Simulation summary

Task: estimate the DFT-PBE result for a neutral Sb monovacancy (V<sub>Sb</sub>) (5-fold site) in Ta<sub>2</sub>AgSb<sub>3</sub> (space group P-4m2) (24 atoms per supercell).
Answer: density of states within about 0.4 eV of the Fermi level 0.594 states/eV per atom

Task: estimate the DFT-PBEsol result for substitutional Ge on the Al site (Ge<sub>Al</sub>) (site 1 of 2) in Al<sub>2</sub>Mo<sub>3</sub>Nb<sub>3</sub> (space group Pmm2) (x_Ge = 25%) (remark: doubtful).
Answer: density of states within about 0.4 eV of the Fermi level 0.710 states/eV per atom

Q: What does RPBE give for a neutral Ta monovacancy (V<sub>Ta</sub>) (site 2 of 2) in TiTa<sub>3</sub>C<sub>4</sub> (space group P4/mmm) (32 atoms per supercell)?
A: The density of states within about 0.4 eV of the Fermi level is 0.277 states/eV per atom.

Task: estimate the DFT-PBE result for TiHf<sub>2</sub>N<sub>3</sub> (space group C2/m).
Answer: density of states within about 0.4 eV of the Fermi level 0.359 states/eV per atom

Q: What does r2SCAN+rVV10 give for S-phase Al<sub>2</sub>CuMg?
A: The density of states within about 0.4 eV of the Fermi level is 0.256 states/eV per atom.

Task: estimate the optB88-vdW result for Ca substituting for Ba in BaAlSi (space group P-6m2) (1 in 8).
Answer: density of states within about 0.4 eV of the Fermi level 0.487 states/eV per atom

Q: What does DFT-PBE give for substitutional Au on the Ni site (Au<sub>Ni</sub>) in alpha-nickel sulphide (space group P6<sub>3</sub>/mmc) (x_Au = 5.56%)?
A: The density of states within about 0.4 eV of the Fermi level is 0.707 states/eV per atom.

Q: What does DFT-PBEsol give for AuCuAl4 (space group Cccm)?
A: The density of states within about 0.4 eV of the Fermi level is 0.347 states/eV per atom.

Task: estimate the DFT-r2SCAN result for MoTaN<sub>2</sub> (space group P6<sub>3</sub>/mmc).
Answer: density of states within about 0.4 eV of the Fermi level 0.267 states/eV per atom

Q: What does vdW-DF2 give for substitutional Sb on the Hf site (Sb<sub>Hf</sub>) (site 2 of 4) in Hf<sub>6</sub>CN<sub>5</sub> (space group P2/m) (x_Sb = 8.33%)?
A: The density of states within about 0.4 eV of the Fermi level is 0.268 states/eV per atom.

Q: What does WC give for NbHfSr<sub>2</sub>O<sub>6</sub> (space group P4/mmm)?
A: The density of states within about 0.4 eV of the Fermi level is 0.199 states/eV per atom.

Q: What does DFT-PBE give for A15 Ta<sub>3</sub>Ge (remark: doubtful)?
A: The density of states within about 0.4 eV of the Fermi level is 0.895 states/eV per atom.

Q: What does vdW-DF-cx give for a neutral Hf vacancy (site 3 of 3) in Hf3ZrC2N2 (space group Pmm2) (32-atom cell)?
A: The density of states within about 0.4 eV of the Fermi level is 0.161 states/eV per atom.

Q: What does DFT-r2SCAN give for Ti<sub>2</sub>Zr<sub>2</sub>HfN<sub>5</sub> (space group C2/m)?
A: The density of states within about 0.4 eV of the Fermi level is 0.367 states/eV per atom.

Q: What does DFT (LDA) give for Al<sub>2</sub>PtIr (space group P4/mmm)?
A: The density of states within about 0.4 eV of the Fermi level is 0.248 states/eV per atom.

Q: What does DFT-r2SCAN give for a neutral Ni monovacancy (V<sub>Ni</sub>) in NiCoSi<sub>4</sub> (space group Fddd) (24 atoms per supercell)?
A: The density of states within about 0.4 eV of the Fermi level is 0.218 states/eV per atom.